* PdAuAgIn (I-4m2): HISS bulk modulus K 125 GPa
* GaAl4PAs4 (Imm2): GGA-PBEsol reciprocal of the direction-averaged inverse hole effective mass 0.229 m_e, modulus of rigidity (Hill average) 41.54 GPa, modulus of elasticity (Hill average) 105.0 GPa, ν_VRH 0.264, Vickers hardness HV from an empirical formula 6.273 GPa